DFT results

Q: What does SevenNet-0 (machine-learned potential) give for tetragonal intermetallic Ta2V (I4/mmm, tetragonal)?
A: The formation energy is 0.0 eV per atom.

Q: What does MS-B86bl give for orthorhombic Y3SiN (Cmcm, orthorhombic) (remark: doubtful: it includes the strain energy of another functional's geometry)?
A: The formation energy is -1.0 eV per atom.

Q: What does DFT-HSE06 give for triclinic zirconium zinc cadmium carbide Zr4ZnCdC (P-1, triclinic)?
A: The formation energy is -0.4 eV per atom.

Task: estimate the DFT (LDA) result for tetragonal intermetallic CuAuSn (I4/mmm, tetragonal) (remark: doubtful: it includes the strain energy of another functional's geometry).
Answer: formation energy -0.1 eV per atom

Task: estimate the DFT (LDA) result for Ba3CaTe4 (P4/mmm).
Answer: formation energy -1.7 eV per atom

Q: What does OFR2 give for monoclinic titanium cobalt palladium silicide TiCo2PdSi4 (Pm, monoclinic) (remark: doubtful: it includes the strain energy of another functional's geometry)?
A: The formation energy is -0.4 eV per atom.

Q: What does DFT-r2SCAN give for Mo4C3 (R-3m)?
A: The formation energy is 0.0 eV per atom.

Task: estimate the DFT-PBEsol result for tetragonal manganese germanide Mn8Ge (I4/mmm, tetragonal).
Answer: formation energy -0.1 eV per atom

Task: estimate the rev-vdW-DF2 result for monoclinic HfS2Br2 (C2/m, monoclinic).
Answer: formation energy -1.4 eV per atom

Q: What does DFT (LDA) give for monoclinic Bi2Y2Te3S3 (Pm, monoclinic) (remark: doubtful: it includes the strain energy of another functional's geometry)?
A: The formation energy is -1.0 eV per atom.

Task: estimate the r²SCAN+rVV10 result for rhombohedral Pb4SnSe3Te2 (R-3m, rhombohedral).
Answer: formation energy -0.5 eV per atom

Task: estimate the SevenNet-0 (machine-learned potential) result for rhombohedral intermetallic Co3AgCu2Au2 (R3m, rhombohedral).
Answer: formation energy 0.3 eV per atom

Task: estimate the vdW-DF-cx result for orthorhombic barium copper silicide BaCuSi2 (Cmcm, orthorhombic).
Answer: formation energy -0.4 eV per atom

Task: estimate the DFT-r2SCAN result for Sn3S2Te (Immm).
Answer: formation energy -0.3 eV per atom

Task: estimate the vdW-DF-C09 result for orthorhombic intermetallic Pt3Rh2CuAl6 (Cmmm, orthorhombic).
Answer: formation energy -0.8 eV per atom

Q: What does PET-OMat-S (machine-learned potential) give for BaSrNi2Rh4In8 (P2/m)?
A: The formation energy is -0.3 eV per atom.

Q: What does WC give for orthorhombic intermetallic Ag5Pd5Sn2 (Pmm2, orthorhombic) (Pmm2 ordered phase, 17% dissimilar pairs) (remark: doubtful: it includes the strain energy of another functional's geometry)?
A: The formation energy is -0.2 eV per atom.

Q: What does DFT-HSE06 give for MnFe3PtNi3 (Cm) (remark: not the ground state; doubtful: it includes the strain energy of another functional's geometry)?
A: The formation energy is -0.1 eV per atom.

Q: What does PBEsol+D3(BJ) give for rhombohedral rubidium copper fluoride RbCuF6 (R-3, rhombohedral)?
A: The formation energy is -1.5 eV per atom.

Q: What does rMS-RPBEl give for tetragonal intermetallic Fe3CoPdNi (P4mm, tetragonal) (remark: doubtful: it includes the strain energy of another functional's geometry)?
A: The formation energy is 0.0 eV per atom.

Q: What does BLYP give for tetragonal intermetallic Sn8Pb (I4/mmm, tetragonal) (remark: doubtful: it includes the strain energy of another functional's geometry)?
A: The formation energy is 0.3 eV per atom.

Task: estimate the DFT-PBEsol result for monoclinic TiSn3S4Te4 (C2, monoclinic).
Answer: formation energy -0.4 eV per atom

Q: What does DFT-r2SCAN give for tetragonal intermetallic PtPd2Mg (P4/mmm, tetragonal)?
A: The formation energy is -0.5 eV per atom.

Q: What does MACE-MPA-0 (machine-learned potential) give for tetragonal MnCdGe2As4 (I-4, tetragonal)?
A: The formation energy is 0.0 eV per atom.